LDA gives anatase TiO2 ((100) film at +2% biaxial strain, space group Imma) (remark: not checked against measurements) a strain energy referenced to the fully relaxed, stress-free cell of 25.0 meV per formula unit and a mean in-plane stress (positive for tension) of 5.7 GPa.
LDA predicts that the perovskite modification of BaSnO3 ((110) film at -2% biaxial strain, space group Imma) (remark: not checked against measurements; functionals give different space groups) has a strain energy referenced to the fully relaxed, stress-free cell of 54.9 meV per formula unit and a mean in-plane stress (positive for tension) of -6.7 GPa.
r2SCAN+rVV10 gives the perovskite modification of LaScO3 ((001) film at +2% biaxial strain, space group P21/m) (remark: not checked against measurements) a strain energy referenced to the fully relaxed, stress-free cell of 49.4 meV per formula unit and a mean in-plane stress (positive for tension) of 5.8 GPa.
r2SCAN+rVV10 gives the perovskite modification of SrTiO3 ((111) film at -3% biaxial strain, space group C2/m) (remark: not checked against measurements) a strain energy referenced to the fully relaxed, stress-free cell of 129.2 meV per formula unit and a mean in-plane stress (positive for tension) of -12.4 GPa.
PBEsol predicts that TiO2 (rutile) ((101) film strained 25% of the way to the lattice of RhO2, space group P21/c) (remark: not checked against measurements; its symmetry isn't settled) has a strain energy referenced to the fully relaxed, stress-free cell of 1.1 meV per formula unit, a mean in-plane stress (positive for tension) of -1.3 GPa, a basal-parameter misfit strain imposed on the film plane (+ tensile, − compressive) of -0.68 % and an in-plane epitaxial strain applied through c (positive for tension) of 1.19 %.
PBEsol gives Si-substituted rutile TiO2 (1 Si_Ti per 8-f.u. cell) ((001) film at -2% biaxial strain, space group C2/m) (remark: not checked against measurements) a strain energy referenced to the fully relaxed, stress-free cell of 26.7 meV per formula unit and a mean in-plane stress (positive for tension) of -7.4 GPa.
LDA gives Sn-substituted rutile TiO2 (1 Sn_Ti per 8-f.u. cell) ((110) film at 0% biaxial strain, space group C2/m) (remark: not checked against measurements) a strain energy referenced to the fully relaxed, stress-free cell of 0.0 meV per formula unit and a mean in-plane stress (positive for tension) of 0.0 GPa.
PBEsol gives the perovskite modification of BaZrO3 ((001) film at -1% biaxial strain, space group I4/mcm) (remark: not checked against measurements) a strain energy referenced to the fully relaxed, stress-free cell of 9.8 meV per formula unit and a mean in-plane stress (positive for tension) of -2.6 GPa.